DFT results

| crystal | symmetry | system | method | median energy of the optical transitions [eV] |
|---|---|---|---|---|
| cubic ZnMg₃S₄ | P-43m, cubic | - | HSE | 8.220 |
| tetragonal ScCuS₂ | I-42d, tetragonal | - | HSE12s | 5.875 |
| chalcopyrite CuGaS2 | I-42d | - | PBEsol+D3(BJ) | 4.658 |
| rhombohedral Cd₂Zn₂SeTe₃ | R3m, rhombohedral | superlattice, 4/4 stacking | HSE | 5.338 |
| triclinic AlInGaScN₄ | P1, triclinic | superlattice, 2/2 stacking | DD-r2SCANH | 8.087 |
| delafossite AlCuO₂ | R-3m, rhombohedral | - | r²SCAN | 4.970 |
| orthorhombic Cu₂GeSSe₂ | Cmc2₁, orthorhombic | - | GGA-PBEsol | 2.252 |
| rhombohedral CdCN₂ | R-3m, rhombohedral | - | HSE | 8.485 |
| tetragonal ZnMgC | P4/nmm, tetragonal | superlattice, 1/1 stacking | B3LYP | 5.806 |
| orthorhombic ZnMg₃Se₂S₂ | Cmm2, orthorhombic | superlattice, 1/1 stacking | r²SCAN | 6.991 |
| LaYAl2O6 | P4/mmm | 1 + 1 superlattice | TASK | 10.71 |
| tetragonal Ti₂CaSrO₆ | P4/mmm, tetragonal | superlattice, 2/2 stacking | GGA-PBEsol | 5.937 |
| TiO₂-II | Pbcn, orthorhombic | - | HSE | 6.961 |
| CdHgO2 | P21/c | 2 + 2 superlattice | HSE06+D3(BJ) | 5.890 |
| monoclinic Al₂SeSBrCl | Pm, monoclinic | superlattice, 1/1 stacking | r2SCAN+D3(BJ) | 7.891 |
| orthorhombic GaAlS₂Te | Imm2, orthorhombic | superlattice, 1/1 stacking | DSH | 7.137 |
| tetragonal AgTlSe | P4/nmm, tetragonal | - | WC | 2.280 |
| tetragonal CuKC₂ | P4₂/mmc, tetragonal | - | HSE06+BSE | 3.809 |
| trigonal PbSrH₂O₂ClBr | P3m1, trigonal | superlattice, 1/1 stacking | DD-RSH-CAM | 10.41 |
| SnSiO4 | I41/a | - | GGA-PBEsol | 9.617 |
| LaGaTeSe | Pm | 4 + 4 superlattice | GGA-PBEsol | 3.152 |
| BaHgO2 | R-3m | - | GGA-PBEsol | 6.563 |
| orthorhombic SbNbO₄ | Cmc2₁, orthorhombic | - | r2SCAN+rVV10 | 6.385 |
| monoclinic Mg₂C₃ | C2/m, monoclinic | - | HSE | 5.112 |